Simulation summary

Compound  Space group  System  Theory  Remark  Surface energy [J/m²]
LaOH(110) surface  F-43m  9.9 Å thick film  SevenNet-l3i5 (machine-learned potential)  -  0.73
Ag8Pt(001) surface  I4/mmm  4.0 Å thick film  SOGGA  doubtful: it includes the strain energy of another functional's geometry  1.33
ZnMoZrHf(110) surface  P4mm  9.5 Å thick film  DFT (PBEsol)  -  2.05
VNiGe  P21/m  (001) surface, 20.1 Å film  PET-OMat-S (machine-learned potential)  -  2.45